Pt2Al3 (P-3m1), free-standing 2.08 nm thick (0001) film, 20 atomic layers, both faces Al-terminated and cut 0.97 Å above the next Pt layer, 300 K, current along [11-20] by PBEsol + non-self-consistent spin-orbit coupling on rescaled r2SCAN geometries (remark: not checked against measurements) => G_ball/W (ΔEF = -0.2 eV) 14.0 G₀/nm, G_ball/W (ΔEF = -0.1 eV) 13.3 G₀/nm, G_ball/W (ΔEF = +0.1 eV) 11.6 G₀/nm, G_ball/W (ΔEF = +0.2 eV) 11.1 G₀/nm
Re (rhenium) (P6₃/mmc), unsupported 0.67-nm-thick nanosheet with (0001) faces, made, 3 atomic layers, 300 K, current along [11-20] by PBEsol + non-self-consistent spin-orbit coupling on rescaled r2SCAN geometries (remark: not checked against measurements) => G_ball/W (ΔEF = -0.2 eV) 13.1 G₀/nm, G_ball/W (ΔEF = -0.1 eV) 14.1 G₀/nm, G_ball/W (ΔEF = +0.1 eV) 14.0 G₀/nm, G_ball/W (ΔEF = +0.2 eV) 12.9 G₀/nm
TaAs (tantalum monoarsenide) (I4₁md), unsupported 1.17-nm-thick nanosheet with (001) faces, made, 8 atomic layers, unlike faces with the top one Ta-terminated, with 8.4 N atoms/nm² adsorbed in an ordered layer on the top face, 300 K, current along the less conductive in-plane <100> axis by PBEsol on rescaled r2SCAN geometries (remark: not checked against measurements) => Sharvin conductance per unit width 5.15 G₀/nm, area-specific ballistic conductance G_bal/A 0.343 ×10¹⁵ S/m², (G_bal/A)/(G_bal/A)_bulk 8.45, fraction of bulk conductivity at the same constant scattering time 5.77
Nb (columbium) (Im3̄m), unsupported 1.17-nm-thick nanosheet with (110) faces, made, 5 atomic layers, with 6.4 F atoms/nm² adsorbed in an ordered layer on the top face, 300 K, current along [001] by RPBE on rescaled r2SCAN geometries (remark: not checked against measurements) => Sharvin conductance per unit width 21.2 G₀/nm, area-specific ballistic conductance G_bal/A 1.39 ×10¹⁵ S/m², (G_bal/A)/(G_bal/A)_bulk 0.733, fraction of bulk conductivity at the same constant scattering time 0.603, ballistic conductance normalized to the clean-film value in the same crystallographic direction 0.854